{"formula": "CuIn₂Se₂S₂", "sg": "C2, No. 5", "xc": "r2SCAN+rVV10", "occupied Se 4p band center relative to the Fermi level [eV]": -2.51, "S 3p orbital occupancy per atom": 4.7, "occupied S 3p band center relative to the Fermi level [eV]": -2.73}